Simulation summary

formula	symmetry	functional	result
Ni₂AgIn	P4/mmm, #123	SevenNet-l3i5 (machine-learned potential)	incompressibility 123 GPa
InPtPd₂	P4/mmm, #123	r²SCAN	mass density 13.53 g/cm^3; mean NN distance 2.820 Å; cell length a 4.035 Å; cell length c 3.940 Å; ⟨d⟩ from the In site to its 12 NNs 2.831 Å